Task: estimate the an independent-particle absorption spectrum (r2SCAN+rVV10, shifted to G0W0's gap) result for Mg3SnI6Cl2 in P-3m1.
Answer: optical anisotropy Δn (230 nm) 1.531 and calculated optical absorption edge minus bandgap 0.23 eV

Task: estimate the an independent-particle absorption spectrum (r2SCAN, shifted to G0W0's gap) result for CaAl2O4 in P63.
Answer: optical anisotropy Δn (230 nm) 0.009, refractive index n (λ = 230 nm) 1.67 and calculated optical absorption edge minus bandgap 0.54 eV
Experimentally, CaAl2O4 (P21/c) has a size of the birefringence of 0.02 (single crystal, at 589 nm) and a refractive index of 1.643 (at 589 nm).